First-principles data

Q: What does r2SCAN+U give for BiCo2BP2O10 [P21/m]?
A: The G is 58 GPa and the E is 149 GPa.

Task: estimate the r²SCAN result for triclinic SrLaEuNbO6 [P-1].
Answer: G 55 GPa and E 145 GPa